DFT results

BiSnO₂Cl (Cmcm)
functional: HSE
calculated minimum direct band gap: 2.30 eV